According to HSE06 on r2SCAN geometries, the recoil ejection of SiF from the surface of H-passivated Si(111) (one H per top-layer Si) after substitution of F for H at 7.8 nm⁻² (SiF with 3 Si-Si bonds to the surface given a translational kick straight out along the normal, its Si starting 1.61 Å under the highest atom, in a 1.15 nm² cell at 0 K) (remark: the same calculation in r2SCAN missed its lab check on differences between elements' cohesive energies) has an energy to remove a neutral SiF fragment to infinity without any relaxation of 6.21 eV.

At the ωB97M-V without VV10//ωB97X-D3(BJ) level, gaseous TaCl4(dmae) (name: tetrachloro(2-dimethylaminoethoxo)tantalum) shows a dipole moment of 6.81 D.